Simulation summary

crystal & symmetry & system & functional & magnetic moment per atom [Bohr magnetons per atom] \\
\hline
Fe2CoNiB4 & Pm & 1 + 1 superlattice & AM05 & 0.17 \\